ThBiSe [P4/nmm], lutetium substitutional on thorium (LuTh), site fraction 1/8 by DFT (PBEsol) (remark: doubtful) → substitution energy 0.10 eV
TiN, niobium substitutional on titanium (NbTi), site fraction 1/16 by MACE-MPA-0 (machine-learned potential) → substitution energy 1.56 eV
TaW3S8 [Pmm2], Nb substituting for W (site 3 of 3), 1 in 6 by rev-vdW-DF2 → substitution energy -0.75 eV
Li2Fe2CS [P4mm], As substituting for C, 1 in 4 by LAK (remark: doubtful: it includes the strain energy of another functional's geometry) → substitution energy -1.45 eV
CdHgSe2 [P3m1], Ga substituting for Cd, 1 in 9 by DFT (PBEsol) → substitution energy 0.42 eV
In$_2$AlGaO$_6$ [R3], cadmium substitutional on aluminum (CdAl), site fraction 1/4 by DFT (PBE) → substitution energy 6.58 eV
Mo2SeTe3 [P3m1], As substituting for Te (site 6 of 6), 1 in 18 by PET-OMat-S (machine-learned potential) (remark: doubtful: it includes the strain energy of another functional's geometry) → substitution energy 0.53 eV
In2Al3As4Sb [Cm], Si substituting for As (site 4 of 4), 1 in 12 by DFT (PBE) (remark: doubtful) → substitution energy 1.50 eV